Compound; Symmetry; Method; Mo-site bond length averaged over the 13 nearest neighbours [Å]
MoNiSi2; Cm; DFT-r2SCAN; 2.683